{"compound": "YBiO2I2", "space_group": "P4mm", "system": "sheet, 3 layers", "method": "HSEsol", "remark": "doubtful", "ionization energy [eV]": 6.8}
{"compound": "Cd4S3Te", "space_group": "#160", "system": "(11-20) facet, 10.6-Å-thick slab", "method": "BLYP+D3", "ionization energy [eV]": 5.0}
{"compound": "AsSe2", "space_group": "#12", "system": "two-dimensional (2D) nanosheet, 2 ML", "method": "PBEsol+D3", "ionization energy [eV]": 5.0}
{"compound": "AcSCl", "space_group": "#216", "system": "(110) facet, 22.1-Å-thick slab", "method": "PBEsol", "ionization energy [eV]": 5.0}